Compound; Space group; Functional; Plasma frequency ωp [eV]; Square root of the mean-square Fermi velocity [×10⁵ m/s]; λ × ρ0 [×10⁻¹⁶ Ω m²]; ħω_p,min [eV]; Maximum plasma frequency [eV]; ρ × λ (best axis) [×10⁻¹⁶ Ω m²]
Ti5NbSn2; No. 139; r²SCAN; 2.73; 2.69; 19.0; 2.50; 2.84; 17.5